DFT results

[r2SCAN meta-GGA] Zr3In (space group P63/mmc), neutral In-on-Zr antisite (site 2 of 2), 32-atom cell: average displacement of first-nearest-neighbor atoms away from the defect site = 0.001 angstrom, largest host-atom relaxation distance = 0.127 angstrom
[PET-OMAD-S (machine-learned potential)] kesterite ZnCu2GeTe4, Zn-site Ga, on 1 of 4 sublattice sites: energy of substitution = 0.31 eV
[r2SCAN meta-GGA] monoclinic Ta2PtS6 (space group C2/m), S-site Se (site 2 of 3), on 1 of 18 sublattice sites (remark: doubtful: it includes the strain energy of another functional's geometry): energy of substitution = 0.36 eV
[v2-sregTM] rhombohedral MoZrTi2C4 (space group R3m): DOS within ~0.4 eV of EF = 0.284 states/eV per atom
[r2SCAN meta-GGA] Fe8Co2Si (space group C2/m), (100) surface, 13.7 Å film: E_surf = 2.86 J/m2
[DFT-LDA] trigonal ZnRhTi (space group P-3m1), Ti-site Nb, on 1 of 12 sublattice sites (remark: doubtful: it includes the strain energy of another functional's geometry): energy of substitution = 1.05 eV
[r2SCAN meta-GGA] triclinic Sn3PdBa3 (space group P-1), neutral H interstitial, 28-atom supercell, referenced to the pure elements (remark: doubtful: this method may have relaxed the cell to another structure than the given one): formation enthalpy = -0.19 eV
[r2SCAN meta-GGA] monoclinic Pb6Se5Te (010) (space group C2/m), 19.6 Å thick film: E_vac − E_VBM = 4.59 eV